DFT results

r2SCAN+rVV10 predicts that K<sub>2</sub>NiTe<sub>2</sub> (Immm, orthorhombic) has a mean Bader basin volume (K) of 22.6 Å³, a mean Bader basin volume (Ni) of 18.9 Å³ and a mean Bader basin volume (Te) of 44.3 Å³.
r²SCAN gives Mg<sub>14</sub>HfZn (Amm2, orthorhombic) a mean Bader basin volume (Mg) of 16.5 Å³, a mean Bader basin volume (Hf) of 71.0 Å³ and a mean Bader basin volume (Zn) of 36.0 Å³.
r²SCAN gives Pd<sub>6</sub>Ga<sub>2</sub>Al (P4<sub>2</sub>/mnm, tetragonal) a mean Bader basin volume (Pd) of 16.9 Å³, a mean Bader basin volume (Ga) of 11.6 Å³ and a mean Bader basin volume (Al) of 5.2 Å³.
r2SCAN+rVV10 predicts that PdN<sub>2</sub>Se (Cmcm, orthorhombic) has a mean Bader basin volume (Pd) of 21.6 Å³, a mean Bader basin volume (N) of 18.7 Å³ and a mean Bader basin volume (Se) of 28.0 Å³.